{"formula": "BaCa2SiO5", "sg": "P-42m", "xc": "r2SCAN meta-GGA", "remark": "doubtful: the cell and its end members may not have kept one structure", "energy of mixing from Ba3SiO5 and Ca3SiO5 in the P-43m structure [meV/atom]": 72.19}